Crystal	Symmetry	Case	Functional	Remark	Result
wurtzite aluminium nitride	-	defect pair of a nitrogen vacancy defect and magnesium at the aluminum position, defect charge of +2	r2SCAN	such values missed their lab check	initial-state N 1s binding-energy shift from the perfect crystal (mean over 2 atoms 2.4 Å from the defect's centre, the lower in value of 2 sorts there) 0.21 eV; initial-state N 1s binding-energy shift from the perfect crystal (one atom 2.4 Å from the defect's centre, the higher in value of 2 sorts there) 0.44 eV; initial-state N 1s binding-energy shift from the perfect crystal (one atom 2.9 Å from the defect's centre) 1.09 eV; initial-state N 1s binding-energy shift from the perfect crystal (mean over 2 atoms 3.3 Å from the defect's centre) 1.38 eV; initial-state N 1s binding-energy shift from the perfect crystal (mean over 2 atoms 4.0 Å from the defect's centre) 1.31 eV; initial-state N 1s binding-energy shift from the perfect crystal (one atom 5.2 Å from the defect's centre) 1.59 eV
interstitial N in a stack of amorphous HfO2 between TaN(001) electrodes	-	2.1 Å from the electrode's outer plane at interface 1, 8.0×10¹³ per cm²	LAK	one site in one model; only its sign was checked against measurements	shift of the electron barrier (positive if the effective work function rises) 0.13 eV
wurtzite ZnO alloyed with Be at 25% of the cation sites	-	(0001) epitaxial film, 0% biaxial strain, alloy modeled by one Zn36Be12O48 SQS	LDA	not checked against measurements	static permittivity perpendicular to c (at fixed strain) 8.70; static permittivity along c (at fixed strain) 9.68
180° ferroelectric domain wall lying in the (11-20) plane of wurtzite Al0.833Sc0.083Y0.083N	-	armchair inversion domain boundary, single random configuration of 240 sites	r2SCAN+rVV10	-	mean bond length of Al (inside a domain) 1.907 Å; mean bond length of Sc (inside a domain) 2.063 Å; mean bond length of Y (inside a domain) 2.218 Å; mean bond length of Al (at the wall) 1.901 Å; mean bond length of Sc (at the wall) 2.053 Å; mean bond length of Y (at the wall) 2.258 Å
bare (110) face of molybdenum	-	reaction Ru(tmm)(CO)3 → Ru(tmm)(CO)2* + CO* (Ru(tmm)(CO)3 = tricarbonyl(trimethylenemethane)ruthenium) at a full inhibitor layer of aniline (bound by aniline → C6H6N* + ½ H2; 2.6 per nm²), less one molecule per cell,, 1.54 nm² supercell, gas pressure 10 Pa	transition-state theory on r2SCAN+rVV10	not checked against measurements; from a constrained structure, not a true saddle; the product can fall back, so it assumes a further step that takes 1 s; with estimated vibrations	log10 of the net rate per site in s⁻¹, ignoring competing reactions (150 °C) -13.3; log10 of the net rate per site in s⁻¹, ignoring competing reactions (250 °C) -10.7; log10 of the net rate per site in s⁻¹, ignoring competing reactions (350 °C) -8.9
amorphous phase of In-Ga-Zn-O with 2:2:1 cation stoichiometry	-	Ga atom (bonded to 4 O; 2.63 Å from the defect) at interstitial H (charge -1; as a hydroxyl; nearest metals Ga at 2.6 Å, In at 2.6 Å, Ga at 2.6 Å, In at 2.7 Å and Ga at 3.1 Å)	r2SCAN	such values missed their lab check; a learned potential made the glass; it may ionize in a larger cell; metals trap two of the electrons, and in HSE06 such forms are almost never as stable as charge +1	quadrupole coupling C_Q of ⁷¹Ga -11.0 MHz; field-gradient asymmetry η 0.13
the gas-phase reaction MoO2(iPr-amd)2 + H2 → MoO2H(iPr-amd) + HiPr-amd	-	iPr-amd: N,N'-diisopropylacetamidinato	PBE0-D3(BJ)	-	magnitude of the transition state's imaginary frequency 899 cm-1; H-H distance in the transition state (breaking bond) 0.913 Å; Mo-N distance in the transition state (breaking bond) 2.930 Å; N-H distance in the transition state (forming bond) 1.409 Å; Mo-H distance in the transition state (forming bond) 1.980 Å
I41/amd TiO2 (anatase) as a freestanding (101) slab 6 cation layers thick	-	clean surface, 2×1 supercell	one-shot HSE06 on r2SCAN+rVV10 orbitals and geometries	not checked against measurements	surface energy (mean of both faces) 0.6 J/m²
Mo single atom on defective free-standing 1H-WS2 monolayer with one missing W atom	-	-	rev-vdW-DF2 on r2SCAN+rVV10 geometries	the same calculation in r2SCAN+rVV10 missed its lab check	binding energy (at its deepest site, against the free atom, positive if bound) 13.55 eV; energy relative to an adatom on the pristine sheet (at its deepest site) -12.58 eV
acetylacetone (enol) adsorbed on α-cristobalite SiO2(101) with 4.9 Si-CH3 per nm²	-	coverage 0.61 per nm², intact	RPBE-D3//r2SCAN+rVV10	not checked against measurements; at best metastable, as a reacted form is lower in r2SCAN+rVV10	adsorption energy (negative if bound) -0.41 eV
wurtzite AlN alloyed with Y at 33.3% of the cation sites	-	(0001) epitaxial film, -3% biaxial strain, alloy modeled by one Al32Y16N48 SQS	r2SCAN	not checked against measurements	static permittivity perpendicular to c (at fixed strain) 10.47; static permittivity along c (at fixed strain) 12.27
wurtzite Al0.83Sc0.17N alloyed with In at 12.5% of the cation sites	-	cell and ions relaxed to zero stress, single Al34Sc8In6N48 SQS cell	r2SCAN+rVV10	-	density 3.962 g/cm³; effective polar phonon frequency (perpendicular to c) 610 cm-1; effective polar phonon frequency (along c) 533 cm-1
amorphous In-Ga-Zn oxide (In:Ga:Zn = 1:1:4)	-	O atom (bonded to 4 Zn; 3.03 Å from the defect) at an O vacancy (charge 0; the missing O was bonded to 1 Ga and 3 Zn; nearest metals Zn at 1.5 Å, Ga at 1.6 Å, Zn at 2.2 Å, Zn at 2.6 Å and Zn at 2.8 Å)	LAK on r2SCAN geometries	such values missed their lab check; a learned potential made the glass; includes a lasting rearrangement of the glass; the sign means little, as η is near 1	quadrupole coupling C_Q of ¹⁷O -2.53 MHz
ZrCp(NMe2)3 adsorbed on bare Cu(111)	-	coverage 0.67 × 10¹⁴ cm⁻², molecular state	rev-vdW-DF2	the same calculation in r2SCAN+rVV10 missed its lab check	adsorption energy (negative if bound) -1.19 eV
diamond cubic Si	Fd-3m	Au on Si's site next to interstitial H, charge +1, spin 1/2, about C1 symmetry, nucleus: Au with 1 H at 1.73 Å and 4 Si at 2.36 to 2.60 Å, part of the defect, 2.49 Å from the atom with the most spin	DD-PBE0 on HSE06 geometries	-	net spin on the atom (in its Voronoi cell) 0.138 electrons
aqueous [CeCl2(OH)(H2O)5]	-	dodecahedral, doublet	B3LYP-D4/C-PCM with no outer waters	-	O-H bond length of the most positive H 0.971 Å; zero-point energy 342.3 kJ/mol; coordination number of Ce 8
zinc monoselenide	F-43m	(111) coherent twin boundary, twin related by rotation about the plane normal, not by reflection	LDA on r2SCAN geometries	not checked against measurements	fault energy 11.0 mJ/m²
amorphous In-Ga-Zn oxide (In:Ga:Zn = 3:1:1)	-	In atom (neighbours O at 2.07, 2.08, 2.13, 2.15 and 2.15 Å; nearest metal In at 3.16 Å), defect-free, quenched sample 4	LAK ΔSCF on r2SCAN geometries	not checked against measurements; a learned potential made the glass	core-level In 3d binding-energy shift (relative to its element's mean in the defect-free film) 0.36 eV
a-InGaZnO4 obtained at a quenching rate of 270 K ps⁻¹	-	O atom (neighbours Ga at 1.84 Å (which has 4 O), Zn at 1.94 Å (4 O), In at 2.06 Å (3 O); 2.83 Å from the defect) at an O vacancy holding one H (charge 0; as H on metal; the missing O was bonded to 2 In and 2 Zn; nearest metals Zn at 1.9 Å, In at 2.0 Å, In at 2.5 Å, Zn at 2.8 Å and In at 3.5 Å)	HSE06 on r2SCAN geometries	not checked against measurements; a learned potential made the glass; this form is never the stable one in HSE06	isotropic ¹⁷O hyperfine coupling -51.1 MHz; principal ¹⁷O hyperfine value (smallest in size) -37.3 MHz; principal ¹⁷O hyperfine value (middle in size) -38.1 MHz; principal ¹⁷O hyperfine value (largest in size) -77.8 MHz
surface reaction H2O(ads) + O(ads) → 2 OH(ads) on Ru(10-11)	-	-	r2SCAN+rVV10//rev-vdW-DF2	not checked against measurements	reaction energy (each species adsorbed separately) -0.36 eV
single In atom inserted into an amorphous SiCN:H network with 39 at.% H	-	charge state +1, EF at midgap, averaged over the lowest-energy site of each cell	r2SCAN	not checked against measurements; the glass is a bond-switching model; the glass settled further in some cells	solution energy (against bulk In) 1.45 eV; solution energy (against a free In atom) -0.94 eV
wurtzite Ga0.75Sc0.25N with B on 12.5% of the cation sites	-	stress-free, one quasi-random Ga30Sc12B6N48 cell	HSE06	not checked against measurements	static permittivity perpendicular to c (at fixed strain) 11.46; static permittivity along c (at fixed strain) 13.75
thermal ALD of CoAl on Al/Co-terminated CoAl(110) using CoH(PF3)4, AlI3 and H2 in sequence	-	doses: 10 Pa for 2 s then 100 Pa for 10 s then 100 Pa for 10 s, with 5 s purges	a mean-field microkinetic model on rev-vdW-DF2 (worse than guessing on published processes)	this model missed its lab check; growth from the precursor alone may be false; no growth of CoAl, with solid CoP favoured; that may be false, as this functional puts deposition too far uphill; not yet steady	net Al growth per cycle (400 °C) 0.072 atoms/nm²; net Co growth per cycle (400 °C) 0.072 atoms/nm²
bare TiN(100) following fluorine adsorption, 16.8 × 10¹⁴ cm⁻² F added	-	surface unit cell of 0.71 nm²	r2SCAN+rVV10	a rebuilt layer, which a real surface needn't reach; from a provisional projection; the slab may be too thin	mean ICOHP of the intact back bonds to N before the modification (lifted surface Ti bonded to 1 F of the added atoms) -3.09 eV; mean ICOHP of the intact back bonds to N after the modification (lifted surface Ti bonded to 1 F of the added atoms) -2.95 eV